Zr4IrGa (P4/mcc) by HISS → DOS near E_F (about ±0.4 eV) 0.929 states/eV per atom
ω-tungsten diboride, Bi replacing W, dopant: Bi, 25% by PBEsol+SOC → DOS near E_F (about ±0.4 eV) 0.248 states/eV per atom
tetragonal Ba2TiMoO6 (I4/mmm), neutral interstitial B, 30-atom supercell by SCAN+rVV10 → DOS near E_F (about ±0.4 eV) 0.413 states/eV per atom
hexagonal WTiMo2Te8 (P-6m2), neutral missing W atom, 48-atom supercell by optB86b-vdW → DOS near E_F (about ±0.4 eV) 0.427 states/eV per atom
TiTaCN (R3m), B substituting for C, 1 in 7 by LAK → DOS near E_F (about ±0.4 eV) 0.310 states/eV per atom
BaFeNiP2 (C2) by r2SCAN meta-GGA → DOS near E_F (about ±0.4 eV) 0.518 states/eV per atom, maximum atom-resolved spin moment 2.354 μ_B
V5RuGa2 (P-4m2) by r2SCAN+D3(BJ)-ATM → DOS near E_F (about ±0.4 eV) 0.951 states/eV per atom
cubic MnNi3S4 (P-43m) by DFT-LDA → DOS near E_F (about ±0.4 eV) 0.581 states/eV per atom
tetragonal RbO8 (P4/mmm), neutral interstitial Li, 36-atom supercell by TM → DOS near E_F (about ±0.4 eV) 0.469 states/eV per atom
orthorhombic BaIr2Sn2 (Cmme), Rh replacing Ir (4-fold site), 1 of 12 replaced by SG4 → DOS near E_F (about ±0.4 eV) 0.595 states/eV per atom
NiVO4 (C2/m) by r2SCAN+rVV10 → DOS near E_F (about ±0.4 eV) 0.199 states/eV per atom, spin polarization P close to the Fermi level 95.04 %, maximum atom-resolved spin moment 0.926 μ_B
B20 PtAl (P213), Nb replacing Pt, 1 of 16 replaced by HSE06 hybrid DFT → DOS near E_F (about ±0.4 eV) 0.254 states/eV per atom
trigonal CoAuIn3 (P3m1), Pb replacing In (9-fold site), 1 of 18 replaced by r2SCAN+SOC → DOS near E_F (about ±0.4 eV) 0.372 states/eV per atom
orthorhombic MoBiO4 (Pnc2), neutral Bi antisite on the Mo site, 24-atom supercell by r2SCAN meta-GGA → DOS near E_F (about ±0.4 eV) 0.169 states/eV per atom, spin polarization P close to the Fermi level 56.08 %, total magnetization of the cell 0.956 μ_B, maximum atom-resolved spin moment 0.224 μ_B
hexagonal Sc10Ga3Sb3 (P-62m) by HISS → DOS near E_F (about ±0.4 eV) 0.452 states/eV per atom
pyrite iridium oxide, H replacing O, dopant: H, 3.12% by HSE06 hybrid DFT → DOS near E_F (about ±0.4 eV) 0.495 states/eV per atom
Cu3Au-type CrPt3, Ni replacing Pt, 1 of 24 replaced by HSE06 hybrid DFT → DOS near E_F (about ±0.4 eV) 0.558 states/eV per atom, spin polarization P close to the Fermi level 19.38 %, total magnetization of the cell 28.65 μ_B, maximum atom-resolved spin moment 3.423 μ_B
cubic Ba2CaFeO6 (Fm-3m) by r2SCAN meta-GGA → DOS near E_F (about ±0.4 eV) 0.395 states/eV per atom, spin polarization P close to the Fermi level -88.03 %, maximum atom-resolved spin moment 2.394 μ_B
tetragonal Ti2In5 (P4/mbm) by SCAN+rVV10 → DOS near E_F (about ±0.4 eV) 0.616 states/eV per atom
TaN (P-62m), Ce substituting for Ta (3-fold site), 1 in 18 by GGA-PBEsol (remark: doubtful: the average over energy may be far from the value at the Fermi level itself, and can even change the other way) → DOS near E_F (about ±0.4 eV) 0.262 states/eV per atom
La5Zn3 (P4/mmm), Ga substituting for Zn (site 1 of 2), 1 in 12 by r2SCAN+SOC → DOS near E_F (about ±0.4 eV) 1.004 states/eV per atom
trigonal Au2Cu2Sn3Bi (P3m1), neutral interstitial C, 32-atom supercell by AM05 → DOS near E_F (about ±0.4 eV) 0.388 states/eV per atom
hexagonal Nb3SnS6 (P6322) by r2SCAN meta-GGA → DOS near E_F (about ±0.4 eV) 0.327 states/eV per atom
orthorhombic Pt4In7Fe (Immm), near pair by TM → DOS near E_F (about ±0.4 eV) 0.490 states/eV per atom, spin polarization P close to the Fermi level -27.98 %, total magnetization of the cell 6.264 μ_B, maximum atom-resolved spin moment 3.137 μ_B